First-principles data

We ran DFT (r2SCAN) on Sr3GeV2O9 in P-3m1 and found that its ΔHf is -2.84 eV atom⁻¹.

We ran r2SCAN+U on Cu3Co2ScO6 in P63/mcm and found that its ΔHf is -1.56 eV atom⁻¹.